r2SCAN+rVV10 predicts that Am2CuCsSe4 (No. 63) has a magnitude of the Cu quadrupole coupling constant of 9.61 MHz and a maximum copper nuclear quadrupole resonance (NQR) frequency of 5.23 MHz.
r2SCAN meta-GGA gives MoTa3 (No. 11) a free-carrier plasma energy without interband screening of 5.66 eV, a lowest bare plasma energy over all polarisations of 5.34 eV, a lowest-energy plasmon of 22.97 eV, a plasmonic figure of merit −ε′/ε″ at 633 nm of 0.02, an α_s (opaque sample) of 35 % and a T_vis of a 10 nm film of 23 %.